{"compound": "SrGaGeH", "space_group": "P3m1", "system": "+1.5% (0001) biaxial strain", "method": "PBEsol", "a [Å]": 4.261, "cell length c [Å]": 4.810, "density [g/cm3]": 5.072, "average nearest-neighbor distance [Å]": 2.125, "minimum first-shell coordination distance d_min of H [Å]": 1.743, "longest center-to-vertex distance in the H coordination polyhedron [Å]": 1.743}